Calculations on Nb on Zr's site next to interstitial F in monoclinic ZrO2 [P21/c] (charge +1, spin 1/2, about C1 symmetry, nucleus: Zr with 7 O at 2.05 to 2.28 Å, 4.27 Å from the atom with the most spin) with r2SCAN on HSE06 geometries (remark: a lower, rearranged state exists; the isotropic part lacks core polarization; in a test radical the isotropic part was over 25% off the all-electron value) yield an axial ⁹¹Zr hyperfine coupling b (A∥ = a + 2b) of -2.88 MHz.